Crystal & Symmetry & Case & Functional & Remark & Result \\
\hline
SrVAlS4 & P4/nbm & - & HSE06 & - & elastic constant C44 13.76 GPa; largest spin moment on one atom 1.817 μB; Poisson's ratio (Hill average) 0.280; longitudinal speed of sound in a polycrystal 4.578 km/s; transverse speed of sound in a polycrystal 2.532 km/s; elastic Debye temperature 290.2 K \\
orthorhombic RuRh$_2$NiAl$_4$ & Amm2, no. 38 & - & TM & - & density of states within about 0.4 eV of the Fermi level 0.312 states/eV per atom \\
CaVO$_3$ & - & (100)-cut slab, roughly 8 Å in thickness, outermost O sites occupied by S & HSE06 & doubtful & density of states within about 0.2 eV of the Fermi level 0.081 states/eV per atom; spin polarisation near the Fermi level 100 % \\
monoclinic TlNi$_3$O$_6$ & C2/m, no. 12 & (100) facet, d$_{slab}$ = 9.4 Å & HSE06 & doubtful & electron affinity 6.09 eV \\
HfV8W3 & P3m1 & - & r²SCAN & - & volume 14.6 Å³ per atom \\
rhombohedral MgLaPt$_4$Al$_2$ & R$\bar{3}$m, no. 166 & (11$\bar{2}$0) facet, d$_{slab}$ = 10.7 Å & HSE06 & - & calculated band gap 0.00 eV \\
rhombohedral Mg$_3$MoO$_6$ & R3, no. 146 & substitutional Au impurity at the Mg site (Au$_{\mathrm{Mg}}$) (site 2 of 3), 16.7% Au substitution & r²SCAN & - & net spin moment of the cell 1 μB; largest spin moment on one atom 0.398 μB \\
orthorhombic Sr$_2$CdAs$_2$ & Cmc2$_1$, no. 36 & substitutional Te impurity at the As site (Te$_{\mathrm{As}}$) (6-fold site), 1 in every 12 substituted & HSE06 & - & calculated widest gap near the Fermi level 1.177 eV; calculated gap between filled and empty levels 0.000 eV \\
In3Se2S2 & C2/m & (010) surface, 5.8 Å film & HSE06 & - & calculated band gap 0.00 eV \\
monoclinic Ga$_2$Al$_3$P$_5$ & Cm, no. 8 & - & PBEsol+D3(BJ) & doubtful: it includes the strain energy of another functional's geometry & energy of formation -0.44 eV per atom \\
monoclinic Nb$_3$WS$_8$ & Cm, no. 8 & substitutional Sc impurity at the Nb site (Sc$_{\mathrm{Nb}}$) (site 2 of 3), 1 in every 9 substituted & rVV10 & - & density of states within about 0.4 eV of the Fermi level 0.514 states/eV per atom \\
tetragonal Hg$_4$ZnS$_5$ & I$\bar{4}$m2, no. 119 & (100) facet, d$_{slab}$ = 8.1 Å & SOGGA & - & calculated smallest direct gap 0.844 eV \\